r²SCAN gives Ca6HfO8 (Fm-3m) (at 300 K) a frequency below which heat is carried (50%) of 69 cm-1 and a frequency below which heat is carried (90%) of 204 cm-1.
HSE gives the inner-shell 4f7/2 electrons of Bi atoms in tetradymite-type Bi$_2$TeSe$_2$ a binding energy from the valence band top of 156.08 eV.
r²SCAN gives La$_2$SeSF$_2$ (P4mm) a strongest infrared line of 184 cm-1, a strongest infrared line's intensity of 881 km/mol, a total infrared intensity of 2602 km/mol and a highest polar longitudinal frequency of 387 cm-1.
r²SCAN predicts that Ba2Mg2B2TeO10 (Cmce) (at 300 K) has a lattice thermal conductivity (a) of 4.0 W/(m K), a lattice thermal conductivity (b) of 3.1 W/(m K) and a lattice thermal conductivity (c) of 2.5 W/(m K).
r2SCAN+rVV10 gives NbS2F2 (P-1) (at 600 K) a frequency below which heat is carried (50%) of 58 cm-1 and a frequency below which heat is carried (90%) of 134 cm-1.
HSE06 + SOC gives electrons in RbCdBr3 (Pnma) a Seebeck coefficient at 900 K (doping 1e+18 per cm³) of -496 μV/K, a Seebeck coefficient at 900 K (doping 1e+19 per cm³) of -300 μV/K and a Seebeck coefficient at 900 K (doping 1e+20 per cm³) of -126 μV/K.
r2SCAN + SOC gives conduction electrons in Cu$_2$MgSiSe$_2$S$_2$ (C2) a highest power factor over relaxation time (with a coefficient of at least 100 microvolt per K, 300 K) of 1.9 ×10¹⁰ W/(m K² s) and a highest power factor over relaxation time (with a coefficient of at least 100 microvolt per K, 600 K) of 5.1 ×10¹⁰ W/(m K² s).
r2SCAN+rVV10 gives TlYSe$_2$ (R-3m) (remark: without LO-TO splitting) a highest zone-center phonon of 201 cm-1.